DFT results

Mg4RhPd2Au [R-3m], +1% uniaxial strain along [0001]
functional: DFT (PBEsol)
lowest zone-center optical phonon frequency (negative if imaginary): 78.48 1/cm

HfRuIrAl [F-43m]
functional: PET-OMat-S (machine-learned potential)
compression modulus: 209 GPa

Pd₃PtAg₂S₆ [P-3m1]
functional: TPSSh
volume: 18.5 A^3/atom

Hf2SnS2Se4 [P3m1]
functional: optB88-vdW
electron effective mass: 0.49 mₑ

CaSnSe₃ [Pnma]
functional: HSE06 hybrid DFT
calculated minimum direct band gap: 0.854 eV

Ga3AlSb4 [Amm2], +2.4% uniaxial strain along [001]
functional: SOGGA
remark: without LO-TO splitting
ω_max(Γ): 324 1/cm

AgAlTe2 [P-4m2]
functional: MN15-L
mh* (harmonic average over directions): 0.318 mₑ

Na3As-type sodium phosphide
functional: DFT (PBEsol)
density ρ: 1.798 g/cm3
average distance from each atom to its closest neighbor: 2.870 angstrom
a: 4.928 angstrom
c-axis lattice parameter: 8.779 angstrom
average Na-site bond length (first coordination sphere): 3.135 angstrom
experimental value: density 1.74 g/cm³ (hexagonal, calculated density), a = 4.98, c = 8.797 Å (Na3As type)

Ca₆MgCd₃Ga₂ [I4mm]
functional: r2SCAN meta-GGA
formation enthalpy: -0.36 eV per atom

HfZr₂TiN₄ [Pmm2]
functional: DFT (PBEsol)
lowest zone-center optical phonon frequency (negative if imaginary): 138.5 1/cm
e-ph coupling constant: 0.766
300 K electron mean free path: 4.366 nm

Sn2SeS [Cm]
functional: WC
remark: doubtful: it includes the strain energy of another functional's geometry
energy relative to the composition-weighted average of SnS and SnSe in their I4/m forms: 5.395 meV atom⁻¹

ZrTiSi [I4/mmm]
functional: HSE06 hybrid DFT
density of states within about 0.2 eV of the Fermi energy: 0.739 states/eV per atom